Relaxed structures from a DFT study of Hf on Ge's site at the 90° Shockley partial in Ge (Fd-3m)

They can include metastable forms and reference structures, such as a clean host or a free molecule. Learned potentials proposed many of the starting structures, and made any amorphous part.

The defect in the perfect supercell (Ge575Hf), relaxed in r2SCAN:
576
Lattice="20.8635 -19.6703 0 20.8635 19.6703 0 0 0 16.0607" pbc="T T T"
Ge 20.866 -17.208 0.002
Ge 23.182 -16.392 0.002
Ge 16.228 -13.924 0.003
Ge 23.178 -13.934 0.003
Ge 18.547 -13.108 0.002
Ge 25.494 -13.119 0.004
Ge 11.591 -10.652 0
Ge 18.545 -10.651 0.002
Ge 25.49 -10.66 0.007
Ge 13.909 -9.833 0.001
Ge 20.863 -9.833 0.003
Ge 27.806 -9.844 0.011
Ge 13.91 -7.375 0.001
Ge 20.862 -7.375 0.003
Ge 27.746 -7.382 0.045
Ge 9.273 -6.556 0
Ge 16.228 -6.555 0.002
Ge 23.179 -6.555 0.008
Ge 9.274 -4.098 0
Ge 16.229 -4.097 0.001
Ge 23.182 -4.097 0.007
Ge 30.133 -4.094 0.021
Ge 37.109 -4.098 0.003
Ge 4.638 -3.279 -0.001
Ge 11.592 -3.279 0.001
Ge 18.547 -3.278 0.003
Ge 25.5 -3.277 0.013
Ge 4.637 -0.822 0
Ge 11.593 -0.821 0
Ge 18.547 -0.819 0
Ge 25.501 -0.818 0.007
Ge 39.416 -0.813 0.002
Ge 32.437 -0.746 0.045
Ge 0.005 0.003 0.002
Ge 6.955 -0.003 0.001
Ge 13.911 -0.002 0
Ge 20.865 0.001 0.002
Ge 27.819 0.003 0.013
Ge 34.778 0.018 0.01
Ge 6.954 2.454 0.001
Ge 13.911 2.456 -0.002
Ge 27.819 2.461 0.005
Ge 34.775 2.473 0.006
Ge 9.272 3.272 0.002
Ge 23.182 3.28 0.001
Ge 30.136 3.284 0.007
Ge 37.095 3.289 0.003
Ge 9.27 5.728 0.002
Ge 30.136 5.742 0.001
Ge 11.59 6.544 0.001
Ge 25.499 6.558 -0.001
Ge 32.454 6.561 0.002
Ge 11.598 8.999 0.003
Ge 27.817 9.837 -0.001
Ge 18.557 16.398 0.001
Ge 30.037 -6.556 0.096
Ge 32.423 -3.182 0.095
Ge 33.617 -6.558 1.867
Ge 15.031 9.068 1.933
Ge 17.326 12.312 1.933
Ge 19.705 -16.389 2.009
Ge 19.703 -13.931 2.01
Ge 26.658 -13.936 2.01
Ge 15.069 -13.107 2.011
Ge 22.02 -13.114 2.011
Ge 22.017 -10.656 2.013
Ge 28.975 -10.658 2.013
Ge 15.068 -10.65 2.01
Ge 10.431 -9.833 2.008
Ge 17.386 -9.832 2.01
Ge 24.333 -9.837 2.016
Ge 31.29 -9.833 2.001
Ge 10.434 -7.375 2.006
Ge 17.387 -7.374 2.01
Ge 24.311 -7.378 2.03
Ge 31.297 -7.371 2.035
Ge 12.751 -6.556 2.008
Ge 19.705 -6.556 2.013
Ge 26.617 -6.555 2.049
Ge 5.798 -4.098 2.006
Ge 12.752 -4.098 2.008
Ge 19.707 -4.098 2.01
Ge 26.655 -4.096 2.025
Ge 33.61 -4.1 2.035
Ge 8.115 -3.279 2.007
Ge 15.07 -3.278 2.009
Ge 22.024 -3.277 2.015
Ge 28.975 -3.275 2.03
Ge 35.928 -3.272 2.001
Ge 1.162 -0.819 2.008
Ge 8.116 -0.821 2.008
Ge 15.071 -0.821 2.007
Ge 22.025 -0.819 2.011
Ge 28.976 -0.813 2.024
Ge 35.934 -0.814 2.013
Ge 3.479 0 2.008
Ge 10.434 -0.002 2.008
Ge 17.388 0 2.007
Ge 24.343 0.001 2.015
Ge 31.281 0.042 2.048
Ge 38.252 0.005 2.008
Ge 3.478 2.458 2.009
Ge 10.433 2.456 2.008
Ge 17.388 2.458 2.003
Ge 24.342 2.459 2.009
Ge 31.288 2.49 2.029
Ge 38.251 2.463 2.01
Ge 5.796 3.276 2.009
Ge 12.752 3.275 2.006
Ge 19.705 3.281 2.004
Ge 26.66 3.28 2.013
Ge 33.614 3.289 2.015
Ge 12.751 5.732 2.005
Ge 19.703 5.74 1.997
Ge 26.66 5.738 2.008
Ge 33.614 5.746 2.011
Ge 8.111 6.554 2.009
Ge 15.053 6.594 1.973
Ge 22.022 6.558 2.002
Ge 28.977 6.559 2.01
Ge 22.02 9.017 1.997
Ge 28.977 9.017 2.006
Ge 24.339 9.835 2.002
Ge 17.362 9.853 1.976
Ge 24.342 12.294 2.002
Ge 19.665 13.117 1.972
Ge 26.66 13.114 2.006
Ge 19.709 15.574 2.004
Ge 22.026 16.392 2.006
Ge 13.887 12.31 3.931
Ge 20.864 -17.211 4.016
Ge 23.182 -16.391 4.016
Ge 16.226 -13.93 4.018
Ge 23.181 -13.933 4.017
Ge 18.544 -13.111 4.018
Ge 25.499 -13.114 4.018
Ge 11.591 -10.651 4.017
Ge 18.543 -10.653 4.019
Ge 25.498 -10.655 4.021
Ge 13.908 -9.832 4.017
Ge 20.86 -9.834 4.021
Ge 27.816 -9.836 4.021
Ge 13.91 -7.374 4.017
Ge 20.853 -7.376 4.027
Ge 27.816 -7.377 4.032
Ge 9.276 -6.556 4.013
Ge 16.228 -6.555 4.018
Ge 23.167 -6.555 4.037
Ge 30.136 -6.558 4.043
Ge 9.275 -4.098 4.014
Ge 16.23 -4.098 4.017
Ge 23.181 -4.097 4.026
Ge 30.139 -4.099 4.035
Ge 37.088 -4.096 4.006
Ge 4.638 -3.278 4.013
Ge 11.593 -3.278 4.015
Ge 18.548 -3.28 4.018
Ge 25.5 -3.276 4.032
Ge 32.456 -3.275 4.042
Ge 4.639 -0.82 4.015
Ge 11.594 -0.82 4.015
Ge 18.549 -0.823 4.013
Ge 25.5 -0.818 4.026
Ge 32.455 -0.815 4.032
Ge 39.41 -0.818 4.014
Ge 0.001 0.001 4.015
Ge 6.956 -0.001 4.015
Ge 13.912 0 4.014
Ge 20.866 0.001 4.017
Ge 27.817 0.002 4.032
Ge 34.773 0.005 4.02
Ge 6.956 2.458 4.016
Ge 13.911 2.458 4.012
Ge 20.865 2.459 4.011
Ge 27.818 2.461 4.024
Ge 34.773 2.463 4.02
Ge 9.274 3.278 4.015
Ge 16.223 3.293 4
Ge 23.183 3.279 4.016
Ge 30.131 3.295 4.035
Ge 37.091 3.282 4.018
Ge 9.274 5.736 4.015
Ge 23.183 5.737 4.009
Ge 30.133 5.749 4.025
Ge 16.216 5.759 3.984
Ge 11.59 6.559 4.01
Ge 18.539 6.567 3.998
Ge 25.501 6.557 4.014
Ge 32.453 6.562 4.019
Ge 11.589 9.019 4.006
Ge 18.53 9.027 3.985
Ge 25.5 9.015 4.01
Ge 20.852 9.84 3.998
Ge 27.818 9.836 4.014
Ge 13.903 9.851 3.974
Ge 20.84 12.298 3.984
Ge 27.823 12.294 4.01
Ge 16.212 13.116 3.974
Ge 23.167 13.114 3.999
Ge 23.184 15.572 4.011
Ge 18.543 16.394 4.01
Ge 19.705 -16.39 6.024
Ge 19.704 -13.932 6.024
Ge 26.66 -13.934 6.024
Ge 15.067 -13.111 6.025
Ge 22.022 -13.113 6.025
Ge 15.066 -10.653 6.025
Ge 22.022 -10.654 6.027
Ge 28.978 -10.656 6.026
Ge 10.431 -9.832 6.024
Ge 17.384 -9.833 6.026
Ge 24.34 -9.835 6.029
Ge 10.432 -7.374 6.022
Ge 17.383 -7.375 6.028
Ge 24.343 -7.376 6.036
Ge 31.3 -7.378 6.045
Ge 12.75 -6.555 6.024
Ge 19.699 -6.555 6.033
Ge 26.665 -6.558 6.043
Ge 33.617 -6.558 5.983
Ge 5.799 -4.098 6.02
Ge 12.752 -4.098 6.023
Ge 19.706 -4.097 6.028
Ge 26.663 -4.1 6.038
Ge 33.618 -4.1 6.045
Ge 8.116 -3.278 6.021
Ge 15.07 -3.278 6.024
Ge 22.025 -3.277 6.033
Ge 28.982 -3.28 6.043
Ge 35.935 -3.277 6.02
Ge 1.161 -0.819 6.021
Ge 8.116 -0.82 6.022
Ge 15.071 -0.821 6.021
Ge 22.024 -0.819 6.027
Ge 28.981 -0.821 6.038
Ge 35.934 -0.818 6.026
Ge 3.479 0.001 6.022
Ge 10.434 0 6.022
Ge 17.388 0 6.015
Ge 24.342 0.001 6.033
Ge 31.3 -0.002 6.043
Ge 38.252 0.002 6.023
Ge 3.479 2.459 6.023
Ge 10.434 2.458 6.021
Ge 17.387 2.458 6.004
Ge 24.341 2.46 6.026
Ge 31.297 2.459 6.035
Ge 38.251 2.461 6.024
Ge 5.797 3.278 6.023
Ge 12.751 3.279 6.019
Ge 19.704 3.282 6.015
Ge 26.659 3.278 6.031
Ge 33.614 3.282 6.028
Ge 12.75 5.737 6.016
Ge 19.702 5.741 6.005
Ge 26.659 5.738 6.025
Ge 33.613 5.74 6.026
Ge 8.114 6.556 6.023
Ge 15.066 6.563 6.002
Ge 22.021 6.559 6.012
Ge 28.974 6.563 6.031
Ge 15.063 9.024 5.985
Ge 22.019 9.018 6.005
Ge 28.976 9.02 6.024
Ge 10.433 9.833 6.021
Ge 17.383 9.839 6.001
Ge 24.338 9.836 6.013
Ge 17.377 12.297 5.985
Ge 24.342 12.295 6.003
Ge 19.699 13.116 6.002
Ge 26.66 13.115 6.013
Ge 19.705 15.574 6.015
Ge 22.024 16.393 6.018
Ge 20.865 -17.21 8.031
Ge 23.183 -16.391 8.031
Ge 16.227 -13.931 8.032
Ge 23.182 -13.932 8.032
Ge 18.544 -13.112 8.032
Ge 25.501 -13.114 8.032
Ge 11.589 -10.652 8.031
Ge 18.544 -10.653 8.032
Ge 25.501 -10.655 8.035
Ge 13.907 -9.833 8.032
Ge 20.861 -9.834 8.033
Ge 27.821 -9.838 8.036
Ge 13.907 -7.375 8.032
Ge 20.866 -7.375 8.037
Ge 9.271 -6.556 8.028
Ge 16.224 -6.555 8.034
Ge 23.186 -6.556 8.043
Ge 9.274 -4.098 8.029
Ge 16.228 -4.097 8.032
Ge 23.188 -4.098 8.04
Ge 37.096 -4.096 8.026
Ge 4.64 -3.277 8.027
Ge 11.592 -3.279 8.03
Ge 18.545 -3.275 8.032
Ge 25.508 -3.28 8.048
Ge 4.64 -0.819 8.028
Ge 11.593 -0.822 8.029
Ge 18.545 -0.816 8.027
Ge 25.504 -0.821 8.041
Ge 32.462 -0.829 8.05
Ge 39.412 -0.818 8.029
Ge 0.003 0.002 8.029
Ge 6.957 0 8.029
Ge 13.91 -0.002 8.028
Ge 20.863 0.003 8.032
Ge 27.824 -0.005 8.047
Ge 34.776 0.001 8.035
Ge 6.957 2.458 8.03
Ge 13.911 2.455 8.025
Ge 20.862 2.462 8.026
Ge 27.821 2.456 8.039
Ge 34.774 2.46 8.034
Ge 9.274 3.276 8.029
Ge 16.232 3.265 8.013
Ge 23.18 3.281 8.03
Ge 30.138 3.277 8.042
Ge 37.091 3.281 8.032
Ge 9.274 5.734 8.03
Ge 16.236 5.718 7.997
Ge 23.179 5.74 8.024
Ge 30.136 5.737 8.035
Ge 11.593 6.552 8.027
Ge 18.547 6.555 8.015
Ge 25.497 6.559 8.029
Ge 32.453 6.56 8.032
Ge 11.592 9.011 8.026
Ge 18.548 9.014 8.007
Ge 25.497 9.018 8.024
Ge 13.912 9.826 8.005
Ge 20.866 9.835 8.014
Ge 27.815 9.839 8.029
Ge 13.921 12.286 7.999
Ge 20.885 12.294 7.996
Ge 27.815 12.297 8.025
Ge 16.238 13.116 8.005
Ge 23.196 13.115 8.012
Ge 23.186 15.573 8.024
Ge 18.551 16.394 8.026
Ge 27.831 -7.379 8.05
Ge 30.154 -6.56 8.065
Ge 30.145 -4.103 8.052
Ge 32.465 -3.291 8.065
Ge 19.706 -16.389 10.038
Ge 19.704 -13.931 10.039
Ge 26.66 -13.935 10.039
Ge 15.068 -13.109 10.039
Ge 22.022 -13.113 10.039
Ge 15.067 -10.651 10.039
Ge 22.02 -10.654 10.04
Ge 28.979 -10.661 10.041
Ge 10.43 -9.833 10.038
Ge 17.385 -9.832 10.04
Ge 24.338 -9.836 10.041
Ge 10.43 -7.375 10.037
Ge 17.385 -7.374 10.04
Ge 12.748 -6.556 10.039
Ge 19.703 -6.554 10.041
Ge 5.797 -4.098 10.036
Ge 12.751 -4.098 10.038
Ge 19.706 -4.096 10.04
Ge 8.115 -3.28 10.037
Ge 15.069 -3.278 10.039
Ge 22.024 -3.276 10.044
Ge 35.945 -3.277 10.041
Ge 1.165 -0.817 10.036
Ge 8.115 -0.822 10.037
Ge 15.069 -0.82 10.037
Ge 22.023 -0.817 10.04
Ge 35.938 -0.817 10.041
Ge 3.482 0.001 10.037
Ge 10.433 -0.004 10.037
Ge 17.387 0 10.036
Ge 24.342 0.002 10.044
Ge 38.256 0.003 10.039
Ge 3.48 2.459 10.038
Ge 10.433 2.453 10.036
Ge 17.387 2.458 10.03
Ge 24.34 2.461 10.039
Ge 31.3 2.455 10.05
Ge 38.252 2.462 10.039
Ge 5.797 3.277 10.038
Ge 12.751 3.271 10.034
Ge 19.704 3.28 10.033
Ge 26.658 3.28 10.042
Ge 33.614 3.285 10.04
Ge 12.752 5.727 10.031
Ge 19.703 5.738 10.028
Ge 26.657 5.739 10.037
Ge 33.613 5.742 10.039
Ge 15.082 6.515 10.005
Ge 8.115 6.551 10.039
Ge 22.021 6.559 10.032
Ge 28.975 6.56 10.039
Ge 15.093 8.959 9.978
Ge 22.022 9.017 10.027
Ge 28.975 9.018 10.036
Ge 10.437 9.824 10.041
Ge 17.396 9.829 10.018
Ge 24.34 9.836 10.032
Ge 17.449 12.29 9.978
Ge 24.342 12.294 10.029
Ge 19.749 13.116 10.004
Ge 26.659 13.115 10.034
Ge 19.715 15.575 10.031
Ge 22.03 16.395 10.033
Ge 24.348 -7.378 10.051
Ge 31.323 -7.387 10.08
Ge 26.672 -6.56 10.059
Ge 33.669 -6.594 10.061
Ge 26.673 -4.101 10.057
Ge 33.634 -4.119 10.079
Ge 28.998 -3.291 10.067
Ge 28.986 -0.829 10.057
Ge 31.304 -0.008 10.058
Ge 20.867 -17.207 12.045
Ge 23.184 -16.391 12.045
Ge 16.227 -13.928 12.046
Ge 23.181 -13.932 12.046
Ge 18.546 -13.109 12.046
Ge 25.498 -13.116 12.046
Ge 11.59 -10.652 12.046
Ge 18.545 -10.652 12.047
Ge 25.494 -10.656 12.047
Ge 13.908 -9.833 12.046
Ge 20.863 -9.833 12.048
Ge 27.815 -9.848 12.05
Ge 13.908 -7.375 12.046
Ge 20.861 -7.374 12.048
Ge 9.272 -6.556 12.045
Ge 16.226 -6.555 12.047
Ge 9.274 -4.098 12.045
Ge 16.228 -4.097 12.046
Ge 37.104 -4.093 12.044
Ge 4.638 -3.279 12.044
Ge 11.592 -3.279 12.046
Ge 18.546 -3.277 12.047
Ge 4.638 -0.821 12.045
Ge 11.592 -0.821 12.045
Ge 18.547 -0.819 12.045
Ge 39.419 -0.812 12.045
Ge 0.008 0.004 12.044
Ge 6.956 -0.004 12.045
Ge 13.91 -0.002 12.045
Ge 20.864 0.002 12.047
Ge 34.785 0.01 12.049
Ge 6.954 2.453 12.046
Ge 13.911 2.456 12.043
Ge 20.863 2.46 12.043
Ge 34.773 2.468 12.047
Ge 9.273 3.27 12.044
Ge 16.229 3.275 12.04
Ge 23.181 3.28 12.046
Ge 37.094 3.285 12.046
Ge 9.271 5.726 12.046
Ge 16.229 5.732 12.034
Ge 23.18 5.739 12.041
Ge 30.135 5.742 12.047
Ge 11.592 6.544 12.043
Ge 18.545 6.557 12.035
Ge 25.499 6.558 12.044
Ge 32.453 6.561 12.047
Ge 11.592 9.002 12.044
Ge 18.547 9.015 12.033
Ge 25.498 9.017 12.041
Ge 13.948 9.726 11.991
Ge 20.864 9.836 12.035
Ge 27.816 9.837 12.044
Ge 14.121 12.145 12.002
Ge 20.869 12.294 12.033
Ge 27.818 12.295 12.043
Ge 16.344 13.114 11.991
Ge 23.186 13.114 12.039
Ge 23.185 15.572 12.042
Ge 18.558 16.397 12.043
Ge 27.828 -7.387 12.072
Ge 23.179 -6.555 12.051
Ge 30.169 -6.591 12.125
Ge 23.184 -4.097 12.052
Ge 30.163 -4.115 12.088
Ge 25.503 -3.277 12.057
Ge 32.499 -3.295 12.124
Ge 25.502 -0.819 12.053
Ge 32.469 -0.823 12.071
Ge 27.82 0 12.056
Ge 27.819 2.46 12.05
Ge 30.135 3.284 12.05
Hf 33.225 -6.28 13.391
Ge 17.388 2.458 14.049
Ge 19.703 5.738 14.046
Ge 15.071 6.547 14.046
Ge 22.021 6.558 14.048
Ge 15.066 9.002 14.05
Ge 22.021 9.017 14.045
Ge 17.381 9.839 14.034
Ge 24.34 9.836 14.049
Ge 24.342 12.294 14.048
Ge 19.713 13.114 14.045
Ge 19.72 -16.373 14.054
Ge 26.637 -13.96 14.055
Ge 19.711 -13.919 14.054
Ge 15.069 -13.109 14.054
Ge 22.028 -13.106 14.055
Ge 15.068 -10.651 14.054
Ge 28.924 -10.719 14.058
Ge 22.023 -10.649 14.056
Ge 10.431 -9.833 14.053
Ge 17.386 -9.832 14.055
Ge 24.34 -9.833 14.058
Ge 10.432 -7.375 14.053
Ge 17.386 -7.375 14.055
Ge 24.337 -7.375 14.057
Ge 12.75 -6.556 14.054
Ge 19.703 -6.555 14.056
Ge 26.653 -6.555 14.07
Ge 5.797 -4.098 14.052
Ge 12.751 -4.098 14.054
Ge 19.706 -4.097 14.056
Ge 26.66 -4.096 14.066
Ge 8.115 -3.279 14.053
Ge 15.069 -3.278 14.054
Ge 22.024 -3.277 14.059
Ge 28.979 -3.277 14.075
Ge 36.024 -3.182 14.066
Ge 1.159 -0.822 14.053
Ge 8.115 -0.821 14.053
Ge 15.07 -0.82 14.053
Ge 22.024 -0.818 14.056
Ge 28.978 -0.817 14.066
Ge 35.975 -0.746 14.057
Ge 3.475 -0.007 14.053
Ge 10.433 -0.003 14.053
Ge 17.388 0 14.053
Ge 24.342 0.001 14.059
Ge 31.294 0.009 14.069
Ge 38.286 0.044 14.055
Ge 3.47 2.448 14.054
Ge 10.432 2.454 14.054
Ge 24.341 2.46 14.054
Ge 31.296 2.467 14.056
Ge 38.268 2.491 14.055
Ge 5.785 3.259 14.054
Ge 12.751 3.273 14.051
Ge 19.705 3.28 14.05
Ge 26.659 3.28 14.057
Ge 33.615 3.285 14.057
Ge 12.752 5.73 14.052
Ge 26.659 5.739 14.053
Ge 33.614 5.743 14.055
Ge 8.087 6.509 14.055
Ge 28.976 6.56 14.054
Ge 28.976 9.018 14.052
Ge 10.374 9.717 14.066
Ge 17.398 12.3 14.05
Ge 26.66 13.114 14.051
Ge 19.71 15.572 14.052
Ge 22.026 16.391 14.05
Ge 31.169 -7.538 14.25
Ge 33.725 -3.923 14.249
Ge 13.696 12.445 15.692
Ge 18.539 9.021 16.044
Ge 13.868 9.954 15.982
Ge 16.102 13.114 15.983
Ge 20.864 2.46 16.059
Ge 16.228 3.276 16.057
Ge 16.227 5.734 16.052
Ge 23.181 5.738 16.056
Ge 18.543 6.561 16.051
Ge 25.499 9.016 16.057
Ge 20.859 9.836 16.05
Ge 20.866 12.295 16.052
Ge 27.818 12.295 16.059
Ge 23.184 13.114 16.056
Ge 23.184 15.572 16.058
